Computed values

We ran r2SCAN on an O atom (bonded to 1 Ga and 2 Zn; 3.27 Å from the defect) at an O vacancy holding one H (charge -1; as H on metal; the missing O was bonded to 4 Zn; nearest metals Zn at 1.7 Å, Zn at 2.0 Å, Zn at 2.3 Å, Zn at 2.7 Å and Zn at 3.3 Å) in amorphous gallium zinc oxide with an atomic Ga:Zn ratio of 1:2 (remark: such values missed their lab check; a learned potential made the glass; it may ionize in a larger cell; metals trap two of the electrons, and in HSE06 such forms are almost never as stable as charge +1; includes a lasting rearrangement of the glass) and found that its electric quadrupole coupling constant C_Q of the O-17 nucleus is 5.37 MHz and its asymmetry parameter of the nuclear quadrupole interaction is 0.45.
We ran r2SCAN on an O atom (bonded to 4 In at 2.12 to 2.25 Å) in amorphous indium zinc oxide with an atomic In:Zn ratio of 2:1 (pristine structure from quench run 8) (remark: such values missed their lab check; a learned potential made the glass) and found that its electric quadrupole coupling constant C_Q of the O-17 nucleus is -2.79 MHz and its asymmetry parameter of the nuclear quadrupole interaction is 0.66.
When an O atom (bonded to 3 Ga; 3.92 Å from the defect) at interstitial H (charge -1; as a hydroxyl; nearest metals Ga at 2.4 Å, Zn at 2.7 Å, Ga at 2.7 Å, Ga at 3.0 Å and Zn at 3.1 Å) in amorphous Ga-Zn oxide (Ga:Zn = 2:1) is calculated with HSE06 on r2SCAN geometries (remark: such values missed their lab check; a learned potential made the glass; metals trap two of the electrons), the electric quadrupole coupling constant C_Q of the O-17 nucleus is 6.02 MHz.
When an O atom (bonded to 1 Ga and 2 Zn at 1.81 to 1.95 Å) in amorphous In-Ga-Zn oxide (In:Ga:Zn = 1:3:6) (defect-free, quenched sample 6) is calculated with r2SCAN (remark: such values missed their lab check; a learned potential made the glass), the electric quadrupole coupling constant C_Q of the O-17 nucleus is 4.91 MHz and the asymmetry parameter of the nuclear quadrupole interaction is 0.45.
We ran r2SCAN on an O atom (bonded to 1 In and 3 Ga; to 3 Ga without the defect; 3.57 Å from the defect) at an O vacancy (charge 0; the missing O was bonded to 1 In, 1 Ga and 1 Zn; nearest metals Zn at 2.1 Å, In at 2.3 Å, Ga at 2.5 Å, Ga at 2.6 Å and Zn at 3.2 Å) in amorphous In-Ga-Zn oxide (In:Ga:Zn = 3:2:1) (remark: such values missed their lab check; a learned potential made the glass) and found that its electric quadrupole coupling constant C_Q of the O-17 nucleus is 4.17 MHz and its asymmetry parameter of the nuclear quadrupole interaction is 0.65.
When an O atom (bonded to 3 Ga and 1 Zn; 3.22 Å from the defect) at an O vacancy (charge +2; the missing O was bonded to 1 In, 2 Ga and 1 Zn; nearest metals Ga at 1.9 Å, Zn at 2.2 Å, In at 2.3 Å, Ga at 2.4 Å and Ga at 3.5 Å) in amorphous phase of In-Ga-Zn-O with 1:4:1 cation stoichiometry is calculated with HSE06 on r2SCAN geometries (remark: such values missed their lab check; a learned potential made the glass; includes a lasting rearrangement of the glass), the electric quadrupole coupling constant C_Q of the O-17 nucleus is -3.08 MHz.
We ran HSE06 on r2SCAN geometries on an O atom (bonded to 3 Ga; 3.87 Å from the defect) at an O vacancy (charge 0; the missing O was bonded to 1 In and 2 Ga; nearest metals In at 1.6 Å, Ga at 1.7 Å, Ga at 2.4 Å, Ga at 3.2 Å and Ga at 3.7 Å) in amorphous indium gallium oxide with an atomic In:Ga ratio of 1:2 (remark: such values missed their lab check; a learned potential made the glass) and found that its electric quadrupole coupling constant C_Q of the O-17 nucleus is 6.86 MHz.
We ran LAK on r2SCAN geometries on an O atom (bonded to 2 In and 2 Zn; to 1 In, 1 Ga and 2 Zn without the defect; 3.17 Å from the defect) at an O vacancy with one H 4.2 Å away (charge -1; as H on metal; the missing O was bonded to 2 In and 1 Zn; the metals nearest to the vacant site are In at 1.6 Å, In at 1.8 Å, Zn at 2.2 Å, Zn at 2.6 Å and In at 3.4 Å) in reduced-density amorphous InGaZnO4 (ρ = 5.24 g cm⁻³) (remark: such values missed their lab check; a learned potential made the glass; metals trap two of the electrons, and in HSE06 such forms are almost never as stable as charge +1) and found that its electric quadrupole coupling constant C_Q of the O-17 nucleus is 2.26 MHz.
When an O atom (bonded to 3 In and 1 Zn; 3.04 Å from the defect) at an O vacancy holding one H (charge -1; as H on metal; the missing O was bonded to 2 In and 2 Zn; nearest metals Zn at 1.9 Å, In at 2.1 Å, Zn at 2.4 Å, In at 2.5 Å and Zn at 2.9 Å) in amorphous In-Zn oxide (In:Zn = 1:2) is calculated with LAK on r2SCAN geometries (remark: such values missed their lab check; a learned potential made the glass; it may ionize in a larger cell; metals trap two of the electrons, and in HSE06 such forms are almost never as stable as charge +1; includes a lasting rearrangement of the glass), the electric quadrupole coupling constant C_Q of the O-17 nucleus is -3.26 MHz.
We ran r2SCAN on an O atom (bonded to 3 Ga; 2.99 Å from the defect) at an O vacancy (charge 0; the missing O was bonded to 3 Ga; nearest metals Ga at 1.4 Å, Ga at 1.6 Å, Ga at 2.8 Å, Ga at 3.2 Å and Ga at 3.4 Å) in amorphous indium gallium oxide with an atomic In:Ga ratio of 1:5 (remark: such values missed their lab check; a learned potential made the glass) and found that its electric quadrupole coupling constant C_Q of the O-17 nucleus is 6.59 MHz and its asymmetry parameter of the nuclear quadrupole interaction is 0.15.
When an O atom (bonded to 3 Ga; 3.89 Å from the defect) at interstitial H (charge -1; as a hydroxyl; nearest metals Ga at 2.4 Å, Ga at 2.6 Å, Ga at 2.7 Å, Zn at 3.0 Å and Ga at 3.2 Å) in amorphous gallium zinc oxide with an atomic Ga:Zn ratio of 5:1 is calculated with r2SCAN (remark: such values missed their lab check; a learned potential made the glass; metals trap two of the electrons), the electric quadrupole coupling constant C_Q of the O-17 nucleus is 4.85 MHz and the asymmetry parameter of the nuclear quadrupole interaction is 0.28.
We ran HSE06 on r2SCAN geometries on an O atom (bonded to 2 In, 1 Ga and 1 Zn at 1.80 to 2.26 Å) in amorphous phase of In-Ga-Zn-O with 3:1:1 cation stoichiometry (pristine structure from quench run 5) (remark: such values missed their lab check; a learned potential made the glass) and found that its electric quadrupole coupling constant C_Q of the O-17 nucleus is -2.39 MHz.
When an O atom (bonded to 1 In and 2 Ga at 1.89 to 2.17 Å) in amorphous In-Ga oxide (In:Ga = 1:1) (defect-free, quenched sample 8) is calculated with HSE06 on r2SCAN geometries (remark: such values missed their lab check; a learned potential made the glass; the sign means little, as η is near 1), the electric quadrupole coupling constant C_Q of the O-17 nucleus is -4.38 MHz.
We ran HSE06 on r2SCAN geometries on an O atom (bonded to 4 In at 2.15 to 2.20 Å) in amorphous indium zinc oxide with an atomic In:Zn ratio of 5:1 (pristine structure from quench run 7) (remark: such values missed their lab check; a learned potential made the glass; the sign means little, as η is near 1) and found that its electric quadrupole coupling constant C_Q of the O-17 nucleus is 2.05 MHz.
When an O atom (bonded to 2 In and 2 Zn at 1.96 to 2.25 Å) in amorphous phase of In-Ga-Zn-O with 2:1:3 cation stoichiometry (pristine structure from quench run 3) is calculated with r2SCAN (remark: such values missed their lab check; a learned potential made the glass), the electric quadrupole coupling constant C_Q of the O-17 nucleus is 2.74 MHz and the asymmetry parameter of the nuclear quadrupole interaction is 0.61.
We ran LAK on r2SCAN geometries on an O atom (bonded to 3 Ga and 1 Zn; 2.98 Å from the defect) at an O vacancy holding two H (charge 0; as two H on metals; the missing O was bonded to 1 Ga and 3 Zn; nearest metals Zn at 1.7 Å, Zn at 2.0 Å, Ga at 2.3 Å, Zn at 2.9 Å and Ga at 3.2 Å) in amorphous phase of In-Ga-Zn-O with 1:3:2 cation stoichiometry (remark: such values missed their lab check; a learned potential made the glass; the sign means little, as η is near 1) and found that its electric quadrupole coupling constant C_Q of the O-17 nucleus is 2.53 MHz.
When an O atom (bonded to 3 In and 1 Ga at 1.88 to 2.30 Å) in amorphous indium gallium oxide with an atomic In:Ga ratio of 2:1 (pristine structure from quench run 5) is calculated with HSE06 on r2SCAN geometries (remark: such values missed their lab check; a learned potential made the glass), the electric quadrupole coupling constant C_Q of the O-17 nucleus is 2.11 MHz.
When an O atom (bonded to 2 In and 1 Ga at 1.89 to 2.19 Å) in amorphous phase of In-Ga-Zn-O with 2:3:1 cation stoichiometry (pristine structure from quench run 6) is calculated with r2SCAN (remark: such values missed their lab check; a learned potential made the glass), the electric quadrupole coupling constant C_Q of the O-17 nucleus is -3.57 MHz and the asymmetry parameter of the nuclear quadrupole interaction is 0.16.
When an O atom (bonded to 4 Zn at 1.96 to 2.03 Å) (the 2nd highest in coupling of 3 such) in amorphous gallium zinc oxide with an atomic Ga:Zn ratio of 1:5 (pristine structure from quench run 7) is calculated with HSE06 on r2SCAN geometries (remark: such values missed their lab check; a learned potential made the glass), the electric quadrupole coupling constant C_Q of the O-17 nucleus is -2.36 MHz.
When an O atom (bonded to 2 Ga and 1 Zn; 3.17 Å from the defect) at an O vacancy holding two H (charge 0; as two H on metals; the missing O was bonded to 2 Ga and 1 Zn; nearest metals Ga at 1.8 Å, Zn at 2.0 Å, Zn at 3.0 Å, Zn at 3.1 Å and Ga at 3.2 Å) in amorphous gallium zinc oxide with an atomic Ga:Zn ratio of 1:1 is calculated with HSE06 on r2SCAN geometries (remark: such values missed their lab check; a learned potential made the glass; includes a lasting rearrangement of the glass), the electric quadrupole coupling constant C_Q of the O-17 nucleus is 4.79 MHz.
We ran HSE06 on r2SCAN geometries on an O atom (bonded to 2 In and 2 Ga at 1.94 to 2.37 Å) in amorphous In-Ga oxide (In:Ga = 3:1) (defect-free, quenched sample 8) (remark: such values missed their lab check; a learned potential made the glass) and found that its electric quadrupole coupling constant C_Q of the O-17 nucleus is -3.40 MHz.
When an O atom (bonded to 3 Ga at 1.83 to 2.04 Å) in amorphous Ga2O3 (defect-free, quenched sample 8) is calculated with r2SCAN (remark: such values missed their lab check; a learned potential made the glass), the electric quadrupole coupling constant C_Q of the O-17 nucleus is 5.35 MHz and the asymmetry parameter of the nuclear quadrupole interaction is 0.43.
When an O atom (neighbours Zn at 1.98 Å (which has 4 O), Ga at 2.01 Å (5 O), In at 2.14 Å (5 O), In at 2.37 Å (4 O); 2.31 Å from the defect) at an O vacancy with one H 4.0 Å away (charge -1; as H on metal; the missing O was bonded to 2 In and 2 Zn; the metals nearest to the vacant site are In at 1.3 Å, In at 1.7 Å, In at 2.8 Å, Zn at 3.8 Å and Ga at 3.8 Å) in amorphous phase of In-Ga-Zn-O with 3:1:2 cation stoichiometry is calculated with LAK on r2SCAN geometries (remark: such values missed their lab check; a learned potential made the glass; metals trap two of the electrons, and in HSE06 such forms are almost never as stable as charge +1), the electric quadrupole coupling constant C_Q of the O-17 nucleus is -2.07 MHz and the asymmetry parameter of the nuclear quadrupole interaction is 0.53.
When an O atom (bonded to 3 Ga; 3.66 Å from the defect) at an O vacancy holding one H (charge -1; as H on metal; the missing O was bonded to 1 In, 1 Ga and 1 Zn; nearest metals Ga at 1.6 Å, Zn at 1.7 Å, In at 2.5 Å, Zn at 3.2 Å and Ga at 3.2 Å) in amorphous phase of In-Ga-Zn-O with 1:2:1 cation stoichiometry is calculated with LAK on r2SCAN geometries (remark: such values missed their lab check; a learned potential made the glass; metals trap two of the electrons, and in HSE06 such forms are almost never as stable as charge +1), the electric quadrupole coupling constant C_Q of the O-17 nucleus is 5.08 MHz.
When an O atom (bonded to 1 In and 3 Zn; 2.81 Å from the defect) at interstitial H (charge -1; as H on metal; nearest metals Zn at 1.6 Å, Zn at 1.9 Å, In at 2.2 Å, Zn at 3.0 Å and Zn at 3.1 Å) in amorphous indium zinc oxide with an atomic In:Zn ratio of 1:3 is calculated with LAK on r2SCAN geometries (remark: such values missed their lab check; a learned potential made the glass; usually not the lowest form at this charge; the sign means little, as η is near 1), the electric quadrupole coupling constant C_Q of the O-17 nucleus is 1.89 MHz.
When an O atom (bonded to 1 In and 3 Zn at 1.97 to 2.21 Å) in amorphous indium zinc oxide with an atomic In:Zn ratio of 1:5 (pristine structure from quench run 4) is calculated with HSE06 on r2SCAN geometries (remark: such values missed their lab check; a learned potential made the glass), the electric quadrupole coupling constant C_Q of the O-17 nucleus is -2.42 MHz.